Simulation summary

1. Ti3AlN4 [Pm-3m, cubic]: DFT (r2SCAN) perceptual lightness L* 74, redness (a*) 19, color parameter b* 49, CIELAB chroma C* 52
2. Ag6SeF5 [C2/m]: DFT (r2SCAN) perceptual lightness L* 47, redness (a*) -1, color parameter b* 2, CIELAB chroma C* 2
3. CaPt2In2 [P21/m]: DFT (r2SCAN) perceptual lightness L* 82, redness (a*) 1, color parameter b* 5, CIELAB chroma C* 5
4. Au2PtY [I-4m2, tetragonal]: DFT (r2SCAN) perceptual lightness L* 78, redness (a*) 3, color parameter b* 1, CIELAB chroma C* 3
5. ZnMg3Ba [P6_3/mmc, hexagonal]: DFT (r2SCAN) perceptual lightness L* 82, redness (a*) -1, color parameter b* -2, CIELAB chroma C* 2
6. In3Ti2Mg [P4/mmm, tetragonal]: DFT (r2SCAN) perceptual lightness L* 79, redness (a*) 0.00, color parameter b* -2, CIELAB chroma C* 2
7. TiYAs2 [R-3m, rhombohedral]: DFT (r2SCAN) perceptual lightness L* 71, redness (a*) -2, color parameter b* -2, CIELAB chroma C* 3
8. SnPd2Sr [R-3m, rhombohedral]: DFT (r2SCAN) perceptual lightness L* 75, redness (a*) -1, color parameter b* 10, CIELAB chroma C* 10
9. AuSmGe [P6_3mc, hexagonal]: DFT (r2SCAN) perceptual lightness L* 83, redness (a*) 0.00, color parameter b* 12, CIELAB chroma C* 12
10. Al4PtCoY2 [Amm2, orthorhombic]: DFT (r2SCAN) perceptual lightness L* 78, redness (a*) 1, color parameter b* 2, CIELAB chroma C* 2
11. Cu3WSe4 [P-43m]: DFT (r2SCAN) perceptual lightness L* 64, redness (a*) 0.00, color parameter b* -6, CIELAB chroma C* 6
12. FeB4 [Pnnm]: DFT (r2SCAN) perceptual lightness L* 67, redness (a*) -4, color parameter b* -8, CIELAB chroma C* 9